Simulation summary

Crystal  Symmetry  Theory  Remark  Formation energy [eV per atom]  experiment
PtS5Se5Ti4  P3m1  r²SCAN  doubtful: it includes the strain energy of another functional's geometry  -1.21  -
Sc2HfIn3  P4/mmm  r2SCAN+SOC  -  -0.45  -
HfZrPt2S8  C2/m  BEEF-vdW  doubtful: it relaxed to a cell whose proportions differ from the given one's by over 8%  -1.00  -
Cd2MgTe3  Pm  mBEEF  -  -0.71  -
AgGeInO4  I-4  r²SCAN  -  -1.37  -
Ni2PdSc3  P4/mmm  GGA-PBEsol  -  -0.63  -
HfW2VC4  I4/mmm  GGA-PBEsol  -  -0.29  -
ordered ZnSnSb0.5P1.5  C2  DFT-LDA  -  -0.12  -
GaNV2  P63/mmc  SCAN+rVV10  doubtful: it includes the strain energy of another functional's geometry  -0.90  -
BNbS  R-3m  rVV10  -  -0.96  -
CTi3  Cmcm  PET-OMat-S (machine-learned potential)  -  -0.37  -
HfW3Se7Te  P3m1  HSE06+D3(BJ)  -  -0.68  -
Al2NiSi  P63/mmc  GGA-PBEsol  -  -0.18  -
GaO2Sn  R-3m  HSE  doubtful: it includes the strain energy of another functional's geometry  -1.38  -
FeSi  P6/mmm  r2SCAN+rVV10  -  -0.15  FeSi (P213): formation enthalpy -19.2 kcal/mol, or -0.416 eV/atom (298 K, listed as formation energy)
Mg2NiAu  Fm-3m  MS2  -  -0.31  -
Pt5Zn  Cmmm  HSE  -  -0.33  -
MgHg2SSe2  Cmc21  PET-OMat-S (machine-learned potential)  -  -0.55  -
CdInNiRh  F-43m  RPA@r2SCAN  -  -0.22  -
Zr6NiGa2  P-62m  OFR2  -  -0.44  -
S3Se3Sn2Ti  P3m1  rVV10  -  -0.65  -
VW2  C2/m  r2SCAN+rVV10  -  -0.10  -
CuHf5  P4/mmm  GGA-PBEsol  -  -0.04  -
AuGaMg2Pt  C2/c  r2SCAN+rVV10  doubtful: it includes the strain energy of another functional's geometry  -0.63  -
KLiRbTe4V  I-4  r²SCAN  -  -0.82  -
CaRh3SiGe  P-6m2  MS-PBEl  -  -0.83  -
NaScTe2  R3m  HSE  -  -1.33  -
As4Ga5N  Imm2  optB86b-vdW  doubtful: it includes the strain energy of another functional's geometry  -0.25  -
Mg2NbO6Y  R3  optB86b-vdW  doubtful: it includes the strain energy of another functional's geometry  -3.13  -
AgHg2TlSe2S2  Cm  GGA-PBEsol  -  -0.15  -
LaLiNaScTe4  P2/m  r²SCAN  -  -1.50  -
BaLaP2Pd2  P-3m1  r²SCAN  -  -1.29  -